First-principles data

Crystal & Symmetry & System & Functional & Remark & Substitution energy [eV] \\
\hline
Nb5Te4 & I4/m & substitutional Zn on the Nb site (12-fold site), 1 of 25 replaced & r²SCAN & - & 0.25 \\
Ag6SnSb & P4/mmm & substitutional Pb on the Sn site, 1 of 4 replaced & DFT-LDA & doubtful: it includes the strain energy of another functional's geometry & 0.33 \\
HHgOF & P212121 & substitutional N on the O site, 1 of 8 replaced & r²SCAN+rVV10 & - & 3.67 \\
Hf2Si & I4/mcm & Be substituting for Si, 1 in 8 & MACE-MPA-0 (machine-learned potential) & - & 1.95 \\
Cu3AsS2Se2 & Fmm2 & substitutional Sn on the As site, 1 of 4 replaced & r²SCAN+D3(BJ) & - & -1.23 \\
ZnGaNO & Pca21 & substitutional Ge on the Ga site, 1 of 8 replaced & r²SCAN & doubtful & 1.73 \\
beta-ZnMoO4 & - & substitutional Hg on the Zn site, 1 of 4 replaced & HSE & doubtful: it relaxed to a cell whose proportions differ from the given one's by over 8% & 2.96 \\
HfPdSi & Pnma & substitutional Bi on the Si site, 1 of 8 replaced & GGA-PBEsol & - & 2.61 \\
Zr2Pt2Se7Te & P3m1 & Ta substituting for Zr (site 1 of 2), 1 in 6 & OFR2 & doubtful: it includes the strain energy of another functional's geometry & 2.21 \\
Cd2ZnTe3 & Cc & substitutional S on the Te site (site 2 of 3), 1 of 18 replaced & HSE & doubtful: it includes the strain energy of another functional's geometry & -0.25 \\
Y3TiFe8 & Cm & Al substituting for Fe (site 2 of 4), 1 in 24 & r²SCAN & doubtful & -0.48 \\
RbBS3 & P21/c & substitutional Cs on the Rb site, 1 of 8 replaced & SevenNet-0 (machine-learned potential) & - & -0.13 \\
YSc5InN7 & Cm & S substituting for N (site 3 of 7), 1 in 28 & DFT-LDA & doubtful: it includes the strain energy of another functional's geometry & 0.88 \\
In5GaSe6 & P3m1 & substitutional Pb on the In site (site 2 of 5), 1 of 20 replaced & r²SCAN+rVV10 & - & 1.51 \\
LaAuGa2 & R-3m & substitutional Ge on the Ga site, 1 of 16 replaced & GGA-PBEsol & - & -0.07 \\
MgLa4Zn & P4/mmm & Sn substituting for Mg, 1 in 4 & MS0 & doubtful: it includes the strain energy of another functional's geometry & -1.32 \\
LaRhAgGa2 & Cmme & substitutional Cu on the Ag site, 1 of 6 replaced & HSE & doubtful: it includes the strain energy of another functional's geometry & -0.31 \\
In5GaP5As & P3m1 & C substituting for P (site 4 of 5), 1 in 20 & r²SCAN & - & 3.24 \\
CdSnPAs & I212121 & Si substituting for As, 1 in 10 & PET-OMat-S (machine-learned potential) & - & 1.16 \\
SrRh2Sn2 & Cmme & Bi substituting for Sn (5-fold site), 1 in 12 & GGA-PBEsol & - & 0.64 \\
HfTiAsP & P-3m1 & Pb substituting for As, 1 in 8 & optB88-vdW & doubtful: it includes the strain energy of another functional's geometry & 2.41 \\
Hg3Zn3S4Se2 & Pmm2 & substitutional Cu on the Zn site (site 3 of 3), 1 of 6 replaced & DFT-LDA & doubtful: it includes the strain energy of another functional's geometry & 1.43 \\
WC-type ZrTe & - & substitutional Cl on the Te site, 1 of 18 replaced & r²SCAN+D3(BJ)-ATM+SOC & doubtful: it includes the strain energy of another functional's geometry & 0.62 \\
Pd2InSb & P-6m2 & substitutional Bi on the Sb site, 1 of 8 replaced & DFT-LDA & doubtful: it includes the strain energy of another functional's geometry & 0.38 \\
In7GaAs4Sb4 & Pm & substitutional Si on the As site (site 1 of 4), 1 of 8 replaced & HSE & doubtful: it includes the strain energy of another functional's geometry & 1.38 \\
LiCoSO4F & P-1 & substitutional Bi on the Co site (site 1 of 2), 1 of 4 replaced & AM05 & doubtful: it includes the strain energy of another functional's geometry & -0.18 \\
rhombohedral NaNbO3 & R3c & substitutional Cd on the Na site, 1 of 8 replaced & GGA-PBEsol & doubtful & 2.57 \\
MgIrZn2 & I4/mmm & substitutional Ru on the Ir site, 1 of 9 replaced & HSE & - & 0.89 \\
α-SnO & - & substitutional Ag on the Sn site, 1 of 16 replaced & HSE & doubtful: it includes the strain energy of another functional's geometry & 1.88 \\
Cu2ZnSnS4 & I-42m & Zr substituting for Zn, 1 in 4 & GGA-PBEsol & - & -0.64 \\
Mg3ZnO4 & Cm & substitutional Au on the Mg site (site 1 of 3), 1 of 12 replaced & HSE & doubtful: it includes the strain energy of another functional's geometry & 7.81 \\
NbPt2 & Immm & substitutional Cd on the Nb site, 1 of 9 replaced & HSE & - & 2.49 \\